First-principles data

N2 on the (0001) surface of ruthenium by detailed balance with unit sticking on r²SCAN+rVV10//rev-vdW-DF2 (remark: the same calculation in rev-vdW-DF2 missed its lab check on binding energies) => log10 of the desorption rate constant in s⁻¹ (200 °C) 7.0, log10 of the desorption rate constant in s⁻¹ (300 °C) 8.4, log10 of the desorption rate constant in s⁻¹ (400 °C) 9.3
MoCl5 on the (111) surface of molybdenum by detailed balance with unit sticking on r²SCAN+rVV10//rev-vdW-DF2 (remark: the same calculation in rev-vdW-DF2 missed its lab check on binding energies; some starts fell apart, so it may be short-lived) => log10 of the desorption rate constant in s⁻¹ (200 °C) -61.0, log10 of the desorption rate constant in s⁻¹ (300 °C) -47.2, log10 of the desorption rate constant in s⁻¹ (400 °C) -37.5
Si-terminated C49-TiSi2(021) slab (cell edges a < c < b) with adsorbed SiCl3OCH(CH3)2 by detailed balance with unit sticking on r²SCAN+rVV10//rev-vdW-DF2 (remark: the same calculation in rev-vdW-DF2 missed its lab check on binding energies) => log10 of the desorption rate constant in s⁻¹ (200 °C) 11.8, log10 of the desorption rate constant in s⁻¹ (300 °C) 12.7, log10 of the desorption rate constant in s⁻¹ (400 °C) 13.2
cyclo[CH(SiH3)CHCHCHCH]* on Si-terminated hexagonal MoSi2(10-11) by detailed balance with unit sticking on r²SCAN+rVV10//rev-vdW-DF2 (remark: the same calculation in rev-vdW-DF2 missed its lab check on binding energies) => log10 of the desorption rate constant in s⁻¹ (200 °C) 4.1, log10 of the desorption rate constant in s⁻¹ (300 °C) 6.5, log10 of the desorption rate constant in s⁻¹ (400 °C) 8.1